DFT results

[r2SCANh] Zn2SiS4 (Pmn2_1, #31): atomic volume = 21 Å³ per atom
[DFT-HSE06] CrTlSe2 (R3m, #160): formation energy from the elements = -0.7 eV atom⁻¹
[DFT-r2SCAN] CuSrF4 (Cmc2_1, #36): current spin polarization P (maximized over direction) = 0.0 %, max. AM spin splitting = 0.00 eV, avg. altermagnetic splitting ΔE_avg = 0.000 eV, E(lowest non-altermagnetic order) − E(lowest altermagnetic order) = -19.3 meV per magnetic atom
[DFT-r2SCAN] PtLuSi (P-62m, #189): formation energy from the elements = -1.2 eV atom⁻¹
[r2SCAN+rVV10] PdNa2Cl6 (P2_1/c, #14): atomic volume = 22 Å³ per atom
[r2SCAN+D4] Ga2TiBr6 (P63mc): magnetic moment per atom = 0.0 μB per atom
[DFT-r2SCAN] FeMnB (P4/mbm, #127): magnetic moment per atom = 1.7 μB per atom
[DFT-HSE06] Ra2DyBiO6 (Fm-3m) (remark: 4f levels left out): theoretical band gap = 3.7 eV
[DFT-r2SCAN] Hf2Eu2O5S2 (I4/mmm, #139): atomic volume = 17 Å³ per atom
[DFT-r2SCAN] Tl3LiF6 (R-3m, #166): formation energy from the elements = -2.2 eV atom⁻¹
[DFT-HSE06] Li2SrTiO4 (P63cm): theoretical band gap = 5.6 eV
[DFT-HSE06] RbLiMnO2 (Amm2): theoretical smallest direct gap = 2.28 eV
[r2SCAN+rVV10] UO3 (Cmcm, #63): bulk modulus B0 = 63 GPa
[DFT-r2SCAN] VTi2CrO8 (Cmmm, #65): maximum local moment m_max = 2.32 μB, magnetisation μ0M = 0.00 T, E(lowest non-FM order) − E(FM) = -3 meV per magnetic atom
[r2SCAN+U] RhNiSr2O6 (I4/m, #87): crystallographic density Dx = 5.99 g/cm3, formation energy ΔEcp relative to the most competing phases = -2 meV atom⁻¹
[DFT-r2SCAN] ZnCaSi (P6_3/mmc, #194), ISPIN = 1: formation energy from the elements = -0.5 eV atom⁻¹